Calculated properties

| crystal | symmetry | case | method | calculated widest DOS gap near the Fermi level E_F [eV] | calculated E_LUMO − E_HOMO [eV] |
|---|---|---|---|---|---|
| α-LiAlO2 | R-3m | neutral F interstitial, 28-atom cell | DFT-LDA | 5.112 | 0.947 |